Relaxed structures from a DFT study of these cases:
- a layer of atomic O on the Ru/Si-terminated CsCl-type RuSi(110) surface; 9.6 O atoms/nm²
- subsurface interstitial O under the Ru/Si-terminated CsCl-type RuSi(110) surface
- inward diffusion of O at the Ru/Si-terminated CsCl-type RuSi(110) surface
- outward diffusion of O at the Ru/Si-terminated CsCl-type RuSi(110) surface
- the transition state for diffusion of O into the Ru/Si-terminated CsCl-type RuSi(110) surface

They can include metastable forms, forms that only their symmetry keeps from distorting, and reference structures, such as a clean host or a free molecule. Many lattices were held, and may come from another functional. Learned potentials proposed many of the starting structures, and made any amorphous part.

A slab (7 O, 36 Ru and 36 Si atoms), relaxed in rev-vdW-DF2 with the first 24 atoms held:
79
Lattice="8.7915 0 0 -2.9305 8.2887 0 0 0 23.9" pbc="T T F"
Ru 4.396 0 5.5
Si 1.954 0.691 5.5
Ru -0.488 1.381 5.5
Si 5.861 2.072 5.5
Ru 3.419 2.763 5.5
Si 0.977 3.454 5.5
Ru -1.465 4.144 5.5
Si 4.884 4.835 5.5
Ru 2.442 5.526 5.5
Si 0 6.216 5.5
Ru -2.442 6.907 5.5
Si 3.907 7.598 5.5
Si 0 0 7.572
Ru 6.349 0.691 7.572
Si 3.907 1.381 7.572
Ru 1.465 2.072 7.572
Si -0.977 2.763 7.572
Ru 5.373 3.454 7.572
Si 2.93 4.144 7.572
Ru 0.488 4.835 7.572
Si -1.954 5.526 7.572
Ru 4.396 6.216 7.572
Si 1.954 6.907 7.572
Ru -0.489 7.598 7.572
Ru 4.466 0.022 9.592
Si 1.953 0.703 9.631
Ru 8.298 1.385 9.644
Ru 7.299 4.138 9.606
Ru 2.412 5.505 9.61
Si 0.001 6.196 9.627
Ru -2.425 6.92 9.62
Si 3.917 7.586 9.649
Si 5.868 2.073 9.663
Ru 3.395 2.757 9.654
Si 0.952 3.446 9.668
Si 4.883 4.842 9.656
Ru -0.322 7.672 11.558
Si 8.705 0.045 11.745
Ru 1.426 2.024 11.748
Ru 5.37 3.458 11.715
Si 2.916 4.081 11.745
Ru 0.406 4.838 11.667
Si 6.8 5.449 11.731
Ru 4.301 6.18 11.666
Si 1.95 6.914 11.732
Ru 6.363 0.698 11.753
Si 3.934 1.399 11.759
Si 7.807 2.763 11.866
O -2.056 7.058 12.564
Ru 2.401 5.457 13.627
Ru 3.413 2.731 13.737
Ru 1.455 8.236 13.738
Ru 7.286 4.21 13.822
Si 2.009 0.704 13.879
Ru 8.284 1.369 13.876
Si 5.862 1.96 13.936
Si 0.98 3.348 13.907
Si 4.806 4.749 13.911
Si 0.078 6.052 13.863
Si 3.798 7.544 13.891
Ru 5.98 6.791 14.474
Ru -0.511 7.416 15.714
Ru 5.433 3.351 15.793
Ru 0.727 4.695 15.809
Si 1.763 6.856 15.807
Ru 1.58 1.836 15.857
Ru 3.88 5.856 15.908
Ru 6.232 0.528 15.97
Si -1.681 5.026 16.311
Si 8.021 2.084 16.441
Si 3.017 3.672 16.355
Si 5.841 7.528 16.773
O 2.938 0.724 17.013
Si 4.462 1.333 17.16
O -0.87 3.642 17.198
O 0.212 0.892 17.3
O -1.799 6.402 17.418
O 4.331 7.279 17.39
O 4.107 2.947 17.575

A slab (7 O, 36 Ru and 36 Si atoms), relaxed in rev-vdW-DF2 with the first 24 atoms held:
79
Lattice="8.7915 0 0 -2.9305 8.2887 0 0 0 23.9" pbc="T T F"
Ru 4.396 0 5.5
Si 1.954 0.691 5.5
Ru -0.488 1.381 5.5
Si 5.861 2.072 5.5
Ru 3.419 2.763 5.5
Si 0.977 3.454 5.5
Ru -1.465 4.144 5.5
Si 4.884 4.835 5.5
Ru 2.442 5.526 5.5
Si 0 6.216 5.5
Ru -2.442 6.907 5.5
Si 3.907 7.598 5.5
Si 0 0 7.572
Ru 6.349 0.691 7.572
Si 3.907 1.381 7.572
Ru 1.465 2.072 7.572
Si -0.977 2.763 7.572
Ru 5.373 3.454 7.572
Si 2.93 4.144 7.572
Ru 0.488 4.835 7.572
Si -1.954 5.526 7.572
Ru 4.396 6.216 7.572
Si 1.954 6.907 7.572
Ru -0.489 7.598 7.572
Ru 4.44 0.031 9.576
Si 1.955 0.712 9.611
Ru 8.293 1.369 9.648
Ru 3.388 2.771 9.641
Si 0.958 3.43 9.646
Ru 7.295 4.121 9.6
Ru 2.466 5.539 9.644
Si -0.007 6.195 9.623
Si 5.858 2.062 9.655
Si 4.884 4.84 9.666
Ru -2.435 6.895 9.657
Si 3.909 7.583 9.664
Ru -0.379 7.703 11.516
Ru 0.449 4.795 11.598
Si 8.732 0.014 11.728
Ru 6.321 0.672 11.746
Si 3.906 1.39 11.742
Ru 1.421 2.043 11.738
Ru 5.344 3.426 11.701
Si 2.92 4.074 11.743
Si 6.804 5.363 11.741
Si 1.936 6.88 11.73
Si 7.816 2.696 11.826
Ru 4.446 6.225 11.789
O -1.402 6.58 12.923
Ru 2.36 5.433 13.614
Ru 3.398 2.702 13.737
Ru 1.399 8.194 13.718
Ru 8.304 1.231 13.827
Ru 7.299 3.986 13.805
Si 1.97 0.665 13.89
Si 5.837 1.925 13.923
Si 0.95 3.295 13.879
Si 4.762 4.724 13.897
Si 0.019 6.017 13.881
Si 3.775 7.506 13.906
Ru 5.968 6.725 14.429
Ru 5.417 3.345 15.785
Ru 0.672 4.662 15.77
Si 1.72 6.843 15.823
Ru -0.551 7.387 15.773
Ru 6.198 0.532 15.946
Ru 1.549 1.829 15.854
Ru 3.838 5.864 15.897
Si 2.985 3.669 16.334
Si -1.702 5.028 16.313
Si 7.991 2.103 16.421
Si 5.825 7.548 16.732
O 2.907 0.735 17.02
Si 4.43 1.355 17.144
O -0.907 3.647 17.216
O 0.17 0.907 17.291
O 4.307 7.307 17.339
O -1.862 6.399 17.428
O 4.068 2.966 17.569

A slab (7 O, 36 Ru and 36 Si atoms), relaxed in rev-vdW-DF2 with the first 24 atoms held:
79
Lattice="8.7915 0 0 -2.9305 8.2887 0 0 0 23.9" pbc="T T F"
Ru 4.396 0 5.5
Si 1.954 0.691 5.5
Ru -0.488 1.381 5.5
Si 5.861 2.072 5.5
Ru 3.419 2.763 5.5
Si 0.977 3.454 5.5
Ru -1.465 4.144 5.5
Si 4.884 4.835 5.5
Ru 2.442 5.526 5.5
Si 0 6.216 5.5
Ru -2.442 6.907 5.5
Si 3.907 7.598 5.5
Si 0 0 7.572
Ru 6.349 0.691 7.572
Si 3.907 1.381 7.572
Ru 1.465 2.072 7.572
Si -0.977 2.763 7.572
Ru 5.373 3.454 7.572
Si 2.93 4.144 7.572
Ru 0.488 4.835 7.572
Si -1.954 5.526 7.572
Ru 4.396 6.216 7.572
Si 1.954 6.907 7.572
Ru -0.489 7.598 7.572
Ru 4.452 0.013 9.569
Si 1.949 0.702 9.603
Ru 8.299 1.383 9.646
Ru 7.299 4.132 9.609
Si 0.005 6.192 9.604
Ru 6.327 6.9 9.631
Si 5.857 2.064 9.663
Ru 3.388 2.758 9.651
Si 0.955 3.438 9.675
Si 4.884 4.842 9.672
Ru 2.469 5.524 9.668
Si 3.913 7.593 9.668
Ru -0.376 7.637 11.463
Si 8.709 0.047 11.748
Ru 6.33 0.699 11.736
Ru 5.336 3.444 11.709
Ru 0.429 4.825 11.654
Si 6.815 5.431 11.694
Si 1.954 6.901 11.732
Si 3.893 1.394 11.76
Ru 1.433 2.011 11.753
Si 2.903 4.083 11.761
Ru 4.484 6.252 11.807
Si 7.8 2.753 11.851
O -1.197 7.335 13.309
Ru 2.369 5.471 13.632
Ru 1.469 8.248 13.73
Ru 3.387 2.727 13.753
Ru 7.27 4.207 13.776
Ru 8.26 1.35 13.861
Si 5.844 1.987 13.914
Si 0.944 3.349 13.882
Si 4.758 4.782 13.916
Si 0.011 6.099 13.926
Si 3.795 7.526 13.931
Si 1.987 0.684 13.973
Ru 5.975 6.779 14.455
Ru 5.424 3.387 15.771
Ru 0.674 4.692 15.79
Ru 1.542 1.854 15.883
Ru 3.84 5.89 15.93
Si 1.727 6.873 15.864
Ru 6.194 0.576 15.964
Ru -0.508 7.391 15.959
Si 2.988 3.697 16.309
Si -1.738 5.11 16.316
Si 7.976 2.143 16.43
Si 5.838 7.599 16.773
O 2.897 0.791 17.097
Si 4.436 1.39 17.176
O -0.925 3.703 17.184
O 0.152 0.964 17.326
O 4.301 7.366 17.332
O 4.086 3.014 17.549
O -1.928 6.407 17.517

A slab (7 O, 36 Ru and 36 Si atoms), relaxed in rev-vdW-DF2 with the first 24 atoms held:
79
Lattice="8.7915 0 0 -2.9305 8.2887 0 0 0 23.9" pbc="T T F"
Ru 4.396 0 5.5
Si 1.954 0.691 5.5
Ru -0.488 1.381 5.5
Si 5.861 2.072 5.5
Ru 3.419 2.763 5.5
Si 0.977 3.454 5.5
Ru -1.465 4.144 5.5
Si 4.884 4.835 5.5
Ru 2.442 5.526 5.5
Si 0 6.216 5.5
Ru -2.442 6.907 5.5
Si 3.907 7.598 5.5
Si 0 0 7.572
Ru 6.349 0.691 7.572
Si 3.907 1.381 7.572
Ru 1.465 2.072 7.572
Si -0.977 2.763 7.572
Ru 5.373 3.454 7.572
Si 2.93 4.144 7.572
Ru 0.488 4.835 7.572
Si -1.954 5.526 7.572
Ru 4.396 6.216 7.572
Si 1.954 6.907 7.572
Ru -0.489 7.598 7.572
Ru 4.389 0 9.615
Si 1.953 0.684 9.645
Ru -0.473 1.382 9.605
Si 5.868 2.075 9.647
Ru 3.421 2.765 9.63
Si 0.973 3.442 9.635
Ru 7.3 4.132 9.622
Ru 2.44 5.526 9.618
Ru -2.426 6.907 9.621
Si 3.916 7.6 9.644
Si 4.886 4.832 9.652
Si 0 6.212 9.65
Ru 6.365 0.71 11.637
Ru 0.459 4.814 11.642
Si 3.905 1.395 11.727
Ru 1.46 2.052 11.678
Ru 5.344 3.454 11.726
Si 2.922 4.113 11.74
Ru 4.403 6.218 11.659
Si 1.965 6.927 11.722
Ru -0.469 7.601 11.69
Si 7.812 2.751 11.771
Si 6.831 5.531 11.755
Si 5.863 8.261 11.758
Ru 2.425 5.523 13.627
Ru 4.47 0.045 13.674
Ru 8.278 1.349 13.718
Ru -1.447 4.093 13.738
Si 0.035 6.105 13.738
Ru -2.428 6.89 13.701
Ru 3.345 2.774 13.763
Si 4.901 4.859 13.84
Si 3.938 7.573 13.842
Si 1.957 0.724 13.854
Si 5.867 2.04 13.867
Si 0.98 3.382 13.861
Ru -0.423 7.492 15.587
Ru 0.654 4.801 15.728
Si 1.858 6.958 15.675
Ru 5.395 3.526 15.769
Ru 4.068 6.123 15.792
Ru 6.316 0.664 15.916
Ru 1.331 1.87 15.936
Si -1.002 2.919 16.04
Si 2.87 3.862 16.077
O -2.221 6.685 16.257
O 2.968 0.837 16.736
Si 4.44 1.553 16.922
Si 6.502 5.15 17.161
O -0.831 4.29 17.296
O 4.268 7.57 17.335
O 3.873 3.117 17.374
Si 5.886 7.589 17.611
O 0.593 0.783 17.664
O 6.24 6.18 18.496

A slab (7 O, 36 Ru and 36 Si atoms), relaxed in rev-vdW-DF2 with the first 24 atoms held:
79
Lattice="8.7915 0 0 -2.9305 8.2887 0 0 0 23.9" pbc="T T F"
Ru 4.396 0 5.5
Si 1.954 0.691 5.5
Ru -0.488 1.381 5.5
Si 5.861 2.072 5.5
Ru 3.419 2.763 5.5
Si 0.977 3.454 5.5
Ru -1.465 4.144 5.5
Si 4.884 4.835 5.5
Ru 2.442 5.526 5.5
Si 0 6.216 5.5
Ru -2.442 6.907 5.5
Si 3.907 7.598 5.5
Si 0 0 7.572
Ru 6.349 0.691 7.572
Si 3.907 1.381 7.572
Ru 1.465 2.072 7.572
Si -0.977 2.763 7.572
Ru 5.373 3.454 7.572
Si 2.93 4.144 7.572
Ru 0.488 4.835 7.572
Si -1.954 5.526 7.572
Ru 4.396 6.216 7.572
Si 1.954 6.907 7.572
Ru -0.489 7.598 7.572
Si 1.952 0.686 9.642
Ru 8.298 1.377 9.611
Ru 3.43 2.769 9.624
Si 0.967 3.453 9.634
Ru 7.304 4.136 9.615
Si 4.89 4.835 9.648
Ru 2.442 5.527 9.619
Si -0.001 6.213 9.644
Ru -2.411 6.916 9.622
Si 3.916 7.596 9.642
Ru 1.449 8.284 9.625
Si 5.864 2.076 9.653
Ru 1.467 2.056 11.643
Ru 0.448 4.825 11.646
Ru 4.429 6.224 11.645
Ru 6.338 0.686 11.654
Si 3.922 1.362 11.743
Ru 5.369 3.453 11.721
Si 2.926 4.142 11.702
Si 1.961 6.939 11.737
Ru -0.473 7.597 11.732
Si -0.971 2.766 11.764
Si 6.832 5.533 11.762
Si 5.856 8.265 11.759
Ru 2.448 5.518 13.593
Ru 8.287 1.361 13.679
Ru 3.35 2.777 13.693
Ru 6.326 6.873 13.728
Ru 4.459 0.052 13.755
Si 1.919 0.743 13.777
Si 5.896 2.062 13.788
Si 0.969 3.473 13.789
Ru -1.426 4.121 13.761
Si 0.063 6.185 13.82
Si 4.87 4.866 13.88
Si 3.924 7.591 13.87
Ru 1.331 2.023 15.743
Ru 5.328 3.419 15.731
Ru 0.708 4.882 15.746
Ru -0.443 7.736 15.68
Ru 6.46 0.708 15.806
Ru 3.961 6.142 15.832
Si 2.895 3.897 15.919
Si -0.99 2.883 15.979
O -2.099 6.485 16.054
Si 1.775 7.02 16.24
Si 4.082 1.195 16.253
O 3.594 2.622 17.066
Si 6.49 4.989 17.061
O -0.821 4.186 17.245
O 4.576 7.799 17.203
O 1.299 0.425 17.292
O 4.837 0.097 17.362
Si 6.135 7.455 17.408
O 6.338 6.095 18.353

A slab (7 O, 36 Ru and 36 Si atoms), relaxed in rev-vdW-DF2 with the first 24 atoms held:
79
Lattice="8.7915 0 0 -2.9305 8.2887 0 0 0 23.9" pbc="T T F"
Ru 4.396 0 5.5
Si 1.954 0.691 5.5
Ru -0.488 1.381 5.5
Si 5.861 2.072 5.5
Ru 3.419 2.763 5.5
Si 0.977 3.454 5.5
Ru -1.465 4.144 5.5
Si 4.884 4.835 5.5
Ru 2.442 5.526 5.5
Si 0 6.216 5.5
Ru -2.442 6.907 5.5
Si 3.907 7.598 5.5
Si 0 0 7.572
Ru 6.349 0.691 7.572
Si 3.907 1.381 7.572
Ru 1.465 2.072 7.572
Si -0.977 2.763 7.572
Ru 5.373 3.454 7.572
Si 2.93 4.144 7.572
Ru 0.488 4.835 7.572
Si -1.954 5.526 7.572
Ru 4.396 6.216 7.572
Si 1.954 6.907 7.572
Ru -0.489 7.598 7.572
Ru 4.422 0.003 9.585
Si 1.938 0.692 9.635
Ru -0.483 1.382 9.617
Ru 3.415 2.76 9.641
Si 0.961 3.432 9.639
Ru 7.279 4.128 9.617
Ru 2.483 5.535 9.64
Si -0.007 6.206 9.621
Ru 6.345 6.9 9.629
Si 5.864 2.059 9.662
Si 4.892 4.845 9.664
Si 3.924 7.607 9.662
Ru 0.451 4.807 11.591
Ru -0.424 7.583 11.596
Ru 6.355 0.695 11.685
Si 3.897 1.411 11.737
Ru 1.441 2.043 11.702
Si 7.779 2.806 11.738
Ru 5.339 3.467 11.738
Si 2.883 4.1 11.722
Si 1.954 6.968 11.691
Si -1.94 5.559 11.791
Ru 4.483 6.252 11.791
Si -2.894 8.255 11.837
Ru 2.351 5.551 13.552
O -2.363 8.088 13.632
Ru 4.362 0.019 13.71
Ru 8.168 1.552 13.75
Ru 3.337 2.781 13.775
Si 0.937 3.413 13.766
Ru -1.411 4.192 13.756
Si 4.645 4.781 13.82
Si -0.068 6.216 13.773
Si 2.055 0.7 13.948
Si 5.78 2.053 13.89
Si 3.821 7.492 13.974
Ru 6.113 6.383 14.739
Ru 5.458 3.595 15.687
Ru 0.796 4.792 15.717
Ru 6.339 0.736 15.843
Si 1.818 7.093 15.83
Ru -0.42 7.508 15.827
Ru 1.341 1.887 15.885
Si -0.888 2.811 15.935
Ru 3.772 5.966 15.926
Si 2.94 3.701 16.255
Si -1.392 5.35 16.506
O -0.138 0.678 17.037
O 2.916 0.867 16.983
Si 5.734 7.32 17.047
Si 4.484 1.442 17.076
O 7.128 3.811 17.214
O 4.065 3.055 17.426
O -1.586 6.639 17.64
O 4.534 6.528 17.787

A slab (7 O, 36 Ru and 36 Si atoms), relaxed in rev-vdW-DF2 with the first 24 atoms held:
79
Lattice="8.7915 0 0 -2.9305 8.2887 0 0 0 23.9" pbc="T T F"
Ru 4.396 0 5.5
Si 1.954 0.691 5.5
Ru -0.488 1.381 5.5
Si 5.861 2.072 5.5
Ru 3.419 2.763 5.5
Si 0.977 3.454 5.5
Ru -1.465 4.144 5.5
Si 4.884 4.835 5.5
Ru 2.442 5.526 5.5
Si 0 6.216 5.5
Ru -2.442 6.907 5.5
Si 3.907 7.598 5.5
Si 0 0 7.572
Ru 6.349 0.691 7.572
Si 3.907 1.381 7.572
Ru 1.465 2.072 7.572
Si -0.977 2.763 7.572
Ru 5.373 3.454 7.572
Si 2.93 4.144 7.572
Ru 0.488 4.835 7.572
Si -1.954 5.526 7.572
Ru 4.396 6.216 7.572
Si 1.954 6.907 7.572
Ru -0.489 7.598 7.572
Si 1.952 0.683 9.633
Ru -0.474 1.385 9.63
Si 5.859 2.069 9.644
Ru 3.411 2.763 9.647
Si 0.967 3.452 9.629
Ru 7.291 4.129 9.62
Ru 2.481 5.538 9.648
Si -0.009 6.196 9.623
Ru -2.429 6.912 9.632
Si 3.921 7.605 9.65
Ru 1.451 8.278 9.613
Si 4.902 4.846 9.66
Ru 0.45 4.815 11.62
Si 8.776 0.021 11.721
Ru 6.328 0.71 11.65
Si 3.943 1.416 11.736
Ru 1.458 2.033 11.721
Si 7.795 2.761 11.717
Ru 5.351 3.485 11.733
Si 2.902 4.1 11.723
Si 1.949 6.954 11.707
Ru -0.491 7.576 11.697
Si -1.946 5.561 11.846
Ru 4.496 6.285 11.765
Ru 2.415 5.543 13.553
Si 2.158 0.659 13.699
Ru 8.194 1.398 13.722
Ru -1.375 4.066 13.739
Ru 1.503 8.279 13.725
Ru 3.359 2.768 13.778
Si 0.977 3.403 13.771
Si 4.708 4.79 13.798
Si -0.02 6.154 13.776
Si 5.809 2.021 13.892
Si 3.937 7.487 13.964
O 0.792 0.069 14.576
Ru 6.271 6.32 14.716
Ru 5.468 3.576 15.677
Ru 0.814 4.774 15.718
Ru 1.334 1.942 15.828
Ru -0.308 7.44 15.827
Ru 6.395 0.726 15.864
Ru 3.87 5.956 15.883
Si 1.901 7.07 15.899
Si -0.904 2.841 15.977
Si 2.934 3.696 16.269
Si -1.344 5.367 16.569
O 2.925 0.883 16.868
Si 4.503 1.434 17.023
O 8.471 0.584 17.088
Si 5.633 7.243 17.179
O 7.115 3.839 17.25
O 4.086 3.044 17.404
O -1.62 6.662 17.663
O 4.517 6.321 17.88

A slab (7 O, 36 Ru and 36 Si atoms), relaxed in rev-vdW-DF2 with the first 24 atoms held:
79
Lattice="8.7915 0 0 -2.9305 8.2887 0 0 0 23.9" pbc="T T F"
Ru 4.396 0 5.5
Si 1.954 0.691 5.5
Ru -0.488 1.381 5.5
Si 5.861 2.072 5.5
Ru 3.419 2.763 5.5
Si 0.977 3.454 5.5
Ru -1.465 4.144 5.5
Si 4.884 4.835 5.5
Ru 2.442 5.526 5.5
Si 0 6.216 5.5
Ru -2.442 6.907 5.5
Si 3.907 7.598 5.5
Si 0 0 7.572
Ru 6.349 0.691 7.572
Si 3.907 1.381 7.572
Ru 1.465 2.072 7.572
Si -0.977 2.763 7.572
Ru 5.373 3.454 7.572
Si 2.93 4.144 7.572
Ru 0.488 4.835 7.572
Si -1.954 5.526 7.572
Ru 4.396 6.216 7.572
Si 1.954 6.907 7.572
Ru -0.489 7.598 7.572
Si 1.944 0.682 9.64
Ru -0.481 1.389 9.627
Si 5.859 2.072 9.646
Ru 3.404 2.76 9.635
Si 0.969 3.449 9.632
Ru 7.302 4.137 9.613
Ru 2.498 5.545 9.649
Si -0.016 6.2 9.623
Ru 6.338 6.91 9.618
Ru 1.45 8.276 9.619
Si 4.903 4.853 9.653
Si 3.923 7.604 9.661
Ru 0.485 4.833 11.604
Si 8.767 0.05 11.747
Ru 6.324 0.72 11.653
Si 3.936 1.403 11.715
Ru 1.441 2.044 11.711
Si 7.802 2.776 11.72
Ru 5.356 3.498 11.69
Si 2.915 4.099 11.722
Si 1.961 6.909 11.71
Ru -0.543 7.572 11.667
Si -1.934 5.539 11.832
Ru 4.505 6.296 11.808
Ru 2.426 5.498 13.602
Si 2.156 0.643 13.712
Ru 8.187 1.453 13.744
Ru 3.398 2.729 13.698
Ru -1.384 4.12 13.702
Ru 1.45 8.207 13.657
Si 5.814 2.049 13.838
Si 0.974 3.393 13.828
Si 4.722 4.759 13.832
Si 0.011 6.115 13.804
Si 3.941 7.46 13.991
O 0.756 0.088 14.544
Ru 6.25 6.369 14.682
Ru 5.539 3.578 15.687
Ru 6.222 0.745 15.758
Ru 1.604 1.916 15.78
Ru 0.833 4.706 15.76
Si 1.892 6.958 15.79
Ru -0.336 7.338 15.825
Ru 3.924 5.964 15.975
Si 3.071 3.73 16.322
Si 8.062 2.01 16.546
Si -1.434 4.982 16.493
O 2.979 0.799 16.913
Si 4.499 1.455 17.059
Si 5.855 7.271 17.095
O 0.195 0.681 17.283
O -0.716 3.568 17.323
O 4.137 3.034 17.544
O -1.541 6.376 17.577
O 4.582 6.637 17.854

A slab (7 O, 36 Ru and 36 Si atoms), relaxed in rev-vdW-DF2 with the first 24 atoms held:
79
Lattice="8.7915 0 0 -2.9305 8.2887 0 0 0 23.9" pbc="T T F"
Ru 4.396 0 5.5
Si 1.954 0.691 5.5
Ru -0.488 1.381 5.5
Si 5.861 2.072 5.5
Ru 3.419 2.763 5.5
Si 0.977 3.454 5.5
Ru -1.465 4.144 5.5
Si 4.884 4.835 5.5
Ru 2.442 5.526 5.5
Si 0 6.216 5.5
Ru -2.442 6.907 5.5
Si 3.907 7.598 5.5
Si 0 0 7.572
Ru 6.349 0.691 7.572
Si 3.907 1.381 7.572
Ru 1.465 2.072 7.572
Si -0.977 2.763 7.572
Ru 5.373 3.454 7.572
Si 2.93 4.144 7.572
Ru 0.488 4.835 7.572
Si -1.954 5.526 7.572
Ru 4.396 6.216 7.572
Si 1.954 6.907 7.572
Ru -0.489 7.598 7.572
Ru -0.473 1.392 9.632
Si 5.871 2.075 9.648
Ru 3.4 2.756 9.636
Si 0.973 3.454 9.625
Ru 7.311 4.142 9.616
Si 4.889 4.845 9.641
Ru 2.45 5.534 9.611
Si -0.004 6.211 9.627
Ru -2.427 6.914 9.613
Ru 1.453 8.287 9.64
Si 1.941 0.684 9.652
Si 3.922 7.605 9.652
Ru 0.49 4.83 11.629
Ru 6.365 0.707 11.674
Si 3.951 1.412 11.719
Ru 1.439 2.058 11.735
Ru 5.361 3.458 11.674
Si 2.941 4.131 11.723
Si 6.828 5.526 11.74
Ru 4.419 6.227 11.653
Si 1.972 6.908 11.71
Ru -0.538 7.584 11.709
Si 8.77 0.002 11.832
Si 7.805 2.77 11.754
Ru 2.457 5.528 13.626
Si 2.232 0.77 13.678
Ru 3.426 2.805 13.726
Ru -1.466 4.173 13.678
Si 0.062 6.131 13.747
Ru 1.492 8.24 13.663
Ru 8.19 1.474 13.795
Si 0.981 3.459 13.802
Ru 6.277 6.785 13.785
Si 5.834 2.071 13.86
Si 4.848 4.863 13.882
Si 3.922 7.568 13.898
O 1.045 0.302 14.823
Ru 5.46 3.505 15.733
Ru 0.641 4.75 15.733
Ru -0.381 7.34 15.716
Ru 6.22 0.715 15.796
Ru 1.504 2.17 15.819
Si 1.888 6.893 15.825
Ru 4.117 6.138 15.869
Si 3.065 3.918 16.295
Si -1.73 5.234 16.266
Si 7.93 2.247 16.51
O 2.873 0.887 16.762
Si 4.406 1.462 17.005
O -0.975 3.841 17.198
O -1.869 6.741 17.19
Si 5.436 7.669 17.192
O -0.011 1.016 17.46
O 4.088 3.068 17.49
O 4.429 6.708 17.994

A slab (7 O, 36 Ru and 36 Si atoms), relaxed in rev-vdW-DF2 with the first 24 atoms held:
79
Lattice="8.7915 0 0 -2.9305 8.2887 0 0 0 23.9" pbc="T T F"
Ru 4.396 0 5.5
Si 1.954 0.691 5.5
Ru -0.488 1.381 5.5
Si 5.861 2.072 5.5
Ru 3.419 2.763 5.5
Si 0.977 3.454 5.5
Ru -1.465 4.144 5.5
Si 4.884 4.835 5.5
Ru 2.442 5.526 5.5
Si 0 6.216 5.5
Ru -2.442 6.907 5.5
Si 3.907 7.598 5.5
Si 0 0 7.572
Ru 6.349 0.691 7.572
Si 3.907 1.381 7.572
Ru 1.465 2.072 7.572
Si -0.977 2.763 7.572
Ru 5.373 3.454 7.572
Si 2.93 4.144 7.572
Ru 0.488 4.835 7.572
Si -1.954 5.526 7.572
Ru 4.396 6.216 7.572
Si 1.954 6.907 7.572
Ru -0.489 7.598 7.572
Si 1.941 0.699 9.624
Ru 8.28 1.394 9.644
Ru 3.4 2.75 9.632
Ru 7.293 4.15 9.607
Si 0.013 6.194 9.614
Ru 1.526 8.287 9.58
Si 5.852 2.069 9.653
Si 0.954 3.444 9.652
Si 4.885 4.844 9.665
Ru 2.465 5.513 9.651
Ru -2.449 6.933 9.658
Si 3.913 7.593 9.659
Ru -0.348 7.602 11.516
Si 3.884 1.394 11.743
Ru 1.42 2.075 11.694
Ru 5.339 3.447 11.7
Si 2.91 4.098 11.734
Ru 0.42 4.81 11.651
Si 6.812 5.463 11.688
Si 1.959 6.896 11.708
Si 8.671 0.072 11.76
Ru 6.319 0.695 11.751
Si 7.773 2.789 11.847
Ru 4.451 6.236 11.781
O -1.845 7.831 12.973
Ru 2.38 5.467 13.618
Ru 3.374 2.73 13.725
Ru 1.389 8.217 13.708
Ru 7.233 4.29 13.776
Si 0.04 6.089 13.837
Si 2.018 0.711 13.923
Ru 8.133 1.507 13.91
Si 5.771 1.986 13.916
Si 0.934 3.371 13.858
Si 4.76 4.771 13.908
Si 3.756 7.562 13.89
Ru 5.924 6.793 14.442
Ru 1.487 1.856 15.825
Ru 5.38 3.377 15.775
Ru 0.648 4.705 15.765
Si 1.705 6.854 15.825
Ru -0.571 7.409 15.761
Ru 3.831 5.858 15.92
Ru 6.134 0.548 15.951
Si -1.79 5.132 16.244
Si 2.936 3.691 16.305
Si 7.896 2.158 16.402
Si 5.804 7.623 16.73
O 2.839 0.747 17.014
Si 4.369 1.347 17.146
O -0.981 3.721 17.141
O 0.104 0.991 17.281
O 4.288 7.339 17.321
O -1.886 6.467 17.42
O 4.022 2.967 17.529

A slab (7 O, 36 Ru and 36 Si atoms), relaxed in rev-vdW-DF2 with the first 24 atoms held:
79
Lattice="8.7915 0 0 -2.9305 8.2887 0 0 0 23.9" pbc="T T F"
Ru 4.396 0 5.5
Si 1.954 0.691 5.5
Ru -0.488 1.381 5.5
Si 5.861 2.072 5.5
Ru 3.419 2.763 5.5
Si 0.977 3.454 5.5
Ru -1.465 4.144 5.5
Si 4.884 4.835 5.5
Ru 2.442 5.526 5.5
Si 0 6.216 5.5
Ru -2.442 6.907 5.5
Si 3.907 7.598 5.5
Si 0 0 7.572
Ru 6.349 0.691 7.572
Si 3.907 1.381 7.572
Ru 1.465 2.072 7.572
Si -0.977 2.763 7.572
Ru 5.373 3.454 7.572
Si 2.93 4.144 7.572
Ru 0.488 4.835 7.572
Si -1.954 5.526 7.572
Ru 4.396 6.216 7.572
Si 1.954 6.907 7.572
Ru -0.489 7.598 7.572
Si 1.945 0.689 9.647
Ru -0.474 1.386 9.634
Si 5.867 2.069 9.643
Ru 3.407 2.761 9.643
Si 0.973 3.456 9.624
Ru 7.305 4.135 9.626
Si 4.886 4.845 9.642
Ru 2.45 5.533 9.623
Si 0.001 6.208 9.625
Ru -2.414 6.915 9.624
Si 3.917 7.606 9.647
Ru 1.445 8.285 9.641
Ru 0.474 4.829 11.646
Ru 6.349 0.706 11.67
Si 3.943 1.411 11.721
Ru 1.442 2.059 11.733
Si 7.805 2.763 11.743
Ru 5.353 3.46 11.709
Si 2.924 4.14 11.73
Si 6.83 5.528 11.735
Ru 4.434 6.234 11.655
Si 1.972 6.935 11.718
Ru -0.516 7.588 11.739
Si 5.843 8.279 11.789
Ru 2.47 5.565 13.616
Si 2.227 0.774 13.673
Ru -1.438 4.128 13.721
Si 0.067 6.154 13.746
Ru 1.513 8.287 13.725
Ru 8.187 1.432 13.757
Ru 3.381 2.819 13.766
Si 0.997 3.482 13.805
Si 4.848 4.854 13.813
Ru 6.315 6.745 13.809
Si 5.825 2.045 13.867
Si 3.935 7.584 13.932
O 1.025 0.307 14.798
Ru 5.388 3.518 15.708
Ru 0.678 4.87 15.705
Ru -0.383 7.397 15.731
Ru 1.295 2.161 15.843
Ru 4.138 6.087 15.84
Ru 6.323 0.754 15.868
Si -1.008 2.915 15.929
Si 1.914 7.024 15.884
Si 6.788 5.53 16.166
Si 2.879 3.908 16.268
O 2.823 0.918 16.734
Si 4.376 1.476 16.924
O -1.216 4.251 17.075
O 8.287 0.901 17.251
O -1.885 6.866 17.288
Si 5.361 7.569 17.306
O 3.992 3.088 17.383
O 4.35 6.546 18.013
